Li$_2$Al$_2$SiGe in No. 115 by r²SCAN (remark: doubtful: it includes the strain energy of another functional's geometry) → energy relative to the composition-weighted average of LiAlGe and LiAlSi in their F$\bar{4}$3m forms -0.001 meV atom⁻¹